Simulation summary

optB86b-vdW predicts that an AlS monolayer with the GaSe structure on polar monolayer Ga<sub>2</sub>S<sub>3</sub> with the α-In<sub>2</sub>Se<sub>3</sub> structure (1×1/1×1 commensurate cells, polar layer strained to fit, polarization directed away from AlS (GaSe type), which sits on the polar layer's sixfold face) (remark: not checked against measurements) has a valence band offset (GaSe-type AlS's edge minus the polar layer's) of 0.464 eV, a valence band edge of GaSe-type AlS relative to the vacuum below the polar layer of -4.922 eV, a conduction band offset (GaSe-type AlS's edge minus the polar layer's) of 0.834 eV and a conduction band edge of GaSe-type AlS relative to the vacuum below the polar layer of -2.819 eV.

DFT-PBEsol predicts that Mg replacing Si at the coincidence-lattice interface between Si-terminated CoSi<sub>2</sub>(111) and N-terminated TaN(0001) in the WC structure (one solute per 0.86 nm² of interface, lattice-matched at 7:12 surface cells with a 10.9° twist, mismatch strain of -2.2% and -2.2% taken up by TaN) (remark: not checked against measurements; an idealized interface, with no sites tried inside the TaN; a lower structure may exist; the clean interface may be only metastable) has a ΔE<sub>seg</sub> for the lowest-energy segregation site, bulk CoSi<sub>2</sub> substitutional reference (negative = attractive) of -1.11 eV.

rev-vdW-DF2 gives MoCl<sub>4</sub>* dissociation to MoCl<sub>3</sub>* + Cl* on NH/Mo(110) with 7.1 NH species/nm² (cell cross-section 1.12 nm^2) (remark: this method missed its lab check on clean surfaces' barriers; the layer rearranges into a higher form than its reference, and a lower one may exist; it may split as it lands; the layer has a lower arrangement that the search missed; the search may have missed a lower arrangement of the layer) an activation barrier relative to the adsorbed reactant of 0.31 eV.

HSE06 on r2SCAN+rVV10 geometries gives polar orthorhombic (Pca21) Hf0.5Zr0.5O2 with Y on 3.12% of the cation sites and P on 3.12% of the cation sites (stress-free, one quasi-random Hf15Zr15YPO64 cell, uniform polarization reversal with the polar and spacer layers swapping roles) (remark: not checked against measurements; the band's highest image may be no saddle; may be too low, as this method's own top may lie elsewhere; another path to the same state is lower) a polarization switching barrier of 45.8 meV per formula unit.

rev-vdW-DF2 predicts that gaseous Bi(iPr)3 (from the crystal with space group Pc, 2 formula units per primitive cell) has a lowest vibrational frequency in the harmonic approximation of 43 cm⁻¹.

DFT-HSE06 predicts that the La<sub>Hf</sub>–La<sub>Hf</sub> complex in monoclinic HfO<sub>2</sub> in P2<sub>1</sub>/c (charge -1, spin 1/2, about C1 symmetry, nucleus: O with 2 Hf at 2.08 to 2.12 Å and 2 La at 2.38 to 2.39 Å, 2.52 Å from the atom with the most spin) (remark: this charge is never the stable one) has a ¹⁷O Fermi contact term of -6.20 MHz, a uniaxial hyperfine constant b of the oxygen-17 nucleus (A∥ = a + 2b) of -8.05 MHz, a spin density integrated over the atom's Voronoi cell of 0.043 electrons, a site-projected net spin of s character (PAW sphere) of 0.001 electrons and an integrated p spin density inside the atomic PAW sphere of 0.040 electrons.

r2SCAN on r2SCAN+rVV10 geometries predicts that a free-standing (101) film of 8 cation layers cut from monoclinic (P21/c) Hf0.5Zr0.5O2 (Hf and Zr in alternate planes, with 3 H2O taken up on each face per 41 Å² cell) (remark: not checked against measurements; sensitive to the arrangement of H) has a magnitude of the vacuum-level step across the film of 0.01 eV.

DFT-HSE06 predicts that interstitial Ru in zinc-blende CdTe in F-43m (remark: a lower state may be missing; a charge may not be stable; this method missed its lab check) has a highest stable charge state of 2 e.

rev-vdW-DF2 predicts that the decomposition of surface-bound CH<sub>3</sub>C(CH<sub>3</sub>)NCH to surface-bound CH<sub>3</sub>C(CH<sub>3</sub>)N and CH on aluminum-terminated NiAl(100) (remark: not checked against measurements) has a ΔE<sub>r</sub> (each adsorbed species calculated separately) of -0.98 eV.

binary-encounter-Bethe (BEB) theory on Hartree-Fock orbitals with an ωB97M-V threshold gives gaseous AlCp (name: (cyclopentadienyl)aluminium) (remark: this method missed its lab check) a maximum total electron-impact ionization cross section of 14.2 Å².

DFT-HSE06 predicts that Ga-on-Hf substitutional defect near the amorphous HfO<sub>2</sub>/amorphous InGa<sub>3</sub>Zn<sub>2</sub>O<sub>8</sub> heterointerface (5.8 Å into the amorphous HfO2 from interface 2, at a site bonded to 7 O, Fermi level at the VBM of amorphous InGa3Zn2O8, against α-Ga and hcp Hf) (remark: one site in one model; a hybrid's energy for a metal is a doubtful reference; not checked against measurements) has a ΔH<sub>f</sub> (q = +1) of 5.67 eV and a ΔH<sub>f</sub> (q = 0) of 7.54 eV.

RPBE predicts that interstitial F at the coincidence interface of Al3Sc(111) with Si-terminated 3C-SiC(111) (one solute per 1.16 nm² of interface, lattice-matched at 4:13 surface cells with a 13.9° twist, mismatch strain of 4.1% and 4.1% taken up by SiC) (remark: the same calculation in r2SCAN missed its lab check; an idealized interface, with no sites tried inside the SiC; the conductor would break within itself first) has a Rice-Wang embrittlement energy per solute atom, signed negative for embrittlers and positive for cohesion enhancers, solute ending up on the Al<sub>3</sub>Sc fracture surface of -1.58 eV.

rev-vdW-DF2 predicts that the band of the antisymmetric Si-N stretch of N bonded to Hf and two Si (one mode per cell) at the reacting site before the step N-HfCl(NH2)2* + NH3 → N-Hf(NH2)3* + HCl (earlier: HfCl4 binds at N-H and loses Cl as HCl, then NH3 replaces the grafted group's Cl with NH2, releasing HCl (twice)) on β-Si<sub>3</sub>N<sub>4</sub>(0001) functionalized with NH<sub>2</sub> at 6.0/nm² and NH at 6.0/nm² (supercell cross-section 1.5 nm²) (remark: such values missed their lab check in r2SCAN+rVV10) has a harmonic wavenumber of 1050 cm⁻¹.

DFT-HSE06 predicts that a regular Si-Si bond with an added F atom near the SiO<sub>2</sub>/Si<sub>0.5</sub>Ge<sub>0.5</sub>(001) interface, Si<sub>0.5</sub>Ge<sub>0.5</sub> strained to Si (Si<sub>0.5</sub>Ge<sub>0.5</sub> side of interface 1, d = 1.6 Å) (remark: one site in one model; its depth differs with its charge; not checked against measurements) has a F trapping energy relative to the F interstitial 8.4 Å into Si<sub>0.5</sub>Ge<sub>0.5</sub> (positive = bound), E<sub>F</sub> = E<sub>C</sub> of Si<sub>0.5</sub>Ge<sub>0.5</sub> of 1.12 eV.

DFT-PBEsol predicts that IrAl3 in P63/mmc (Na3As-type structure, in shear on (01-10) along [2-1-10], other stresses relaxed) (remark: not checked against measurements; the crystal gives way abruptly) has an engineering shear strain γ<sub>m</sub> corresponding to the stress maximum of 19.7 %.

DFT-r2SCAN gives Hf solute atom in the Σ9 (221)/[1-10] symmetric tilt GB of face-centred cubic Cu (solute swapped for a Cu atom 3.4 Å from the plane of the boundary, one per 0.77 nm² of boundary area) (remark: this method missed its lab check) a segregation energy from substitutional solution in bulk copper (negative when the solute is bound) of -0.20 eV.